Computed values

When crystalline InGaZnO4 (R3m) at a substitutional La doping level of 1.4×10²¹/cm³ (Zn-site fraction 11.1%) (host crystal with unmixed Ga and Zn layers at its undoped r2SCAN lattice constants, regularly spaced neutral dopants, without spin-orbit effects) is calculated with HSE06 on r²SCAN geometries (remark: not checked against measurements), the EF − E_CBM is 1.336 eV. When InAlP2:S (space group P-4m2) with S substituting 1.56% of P, [S_P] = 3.4×10²⁰ cm⁻³ (chemically ordered alloy, periodic neutral impurities, r2SCAN lattice of the undoped host, spin-orbit coupling neglected) is calculated with LAK on r²SCAN geometries (remark: not checked against measurements; the sampled k-points may miss some valleys), the EF − E_CBM is 0.163 eV. When Cl:CdSe in the wurtzite (P6₃mc) structure at [Cl] = 4.9×10²⁰ cm⁻³, i.e. 2.78% of the Se sites (non-SOC calculation, ordered array of charge-neutral dopants, undoped r2SCAN+rVV10 cell parameters) is calculated with HSE06 on r²SCAN geometries (remark: not checked against measurements), the height of the Fermi level above the conduction band bottom in the undoped crystal with the same free-electron density and a uniform neutralising background is 1.124 eV. When Si3Ge in the P-4m2 structure with 1.04% substitution of Si by P (dopant density 3.8×10²⁰ cm⁻³) (ordered alloy, neutral dopants repeated periodically, site with 4 Si neighbors, r2SCAN lattice constants of the undoped host, site symmetry -42m, SOC neglected) is calculated with TASK on r²SCAN geometries (remark: not checked against measurements; another form is close in energy, and other methods may prefer it; the sampled k-points may miss some valleys), the EF − E_CBM is 0.349 eV. We ran LAK on r²SCAN geometries on GaAlAs2 (P-4m2) with S on 3.12% of the As sites (6.8×10²⁰ cm⁻³) (ordered alloy, periodic array of neutral dopants, at the undoped r2SCAN lattice, no spin-orbit coupling) (remark: not checked against measurements) and found that its penetration of the Fermi level into the rigid conduction band of the undoped host filled with as many electrons is 0.391 eV and its electronic density of states at EF from the undoped band structure, rigidly filled with the same number of conduction electrons is 5.3e+21 per eV per cm³. We ran TASK on r²SCAN geometries on Al:CdSe in the wurtzite (P6₃mc) structure at [Al] = 2.4×10²⁰ cm⁻³, i.e. 1.39% of the Cd sites (non-SOC calculation, ordered array of charge-neutral dopants, undoped r2SCAN+rVV10 cell parameters) (remark: not checked against measurements) and found that its penetration of the Fermi level into the rigid conduction band of the undoped host filled with as many electrons is 0.683 eV and its electronic density of states at EF from the undoped band structure, rigidly filled with the same number of conduction electrons is 7.1e+20 per eV per cm³. We ran LAK on r²SCAN geometries on AlP (F-43m) with S on 6.25% of the P sites (1.5×10²¹ cm⁻³) (periodic array of neutral dopants, at the undoped r2SCAN lattice, no spin-orbit coupling) (remark: not checked against measurements) and found that its EF − E_CBM is 0.465 eV. We ran TASK on r²SCAN geometries on MgZnO2 (Pmc21) with F on 3.12% of the O sites (1.3×10²¹ cm⁻³) (ordered alloy, periodic array of neutral dopants, site beside 2 Mg and 2 Zn, at the undoped r2SCAN lattice, site symmetry m, no spin-orbit coupling) (remark: not checked against measurements; another form is close in energy, and other methods may prefer it) and found that its penetration of the Fermi level into the rigid conduction band of the undoped host filled with as many electrons is 1.021 eV and its electronic density of states at EF from the undoped band structure, rigidly filled with the same number of conduction electrons is 2.3e+21 per eV per cm³.